Computed values

[RPBE] grain-boundary diffusion of H in the fcc Cu Σ5 (001) twist boundary (remark: the same calculation in r2SCAN missed its lab check): Q = E_f + Em along [310] (E_f = 0 if no defect must form) = 0.22 eV, Q = E_f + Em along [-130] (E_f = 0 if no defect must form) = 0.22 eV, activation energy in the easiest direction minus the bulk value = -0.09 eV, activation energy of the triple product sδD_gb minus that of bulk diffusion (easiest direction) = -0.24 eV
[RPBE] diffusion of rhenium in bulk ruthenium (remark: the same calculation in r2SCAN missed its lab check): Q (formation + migration) = 4.95 eV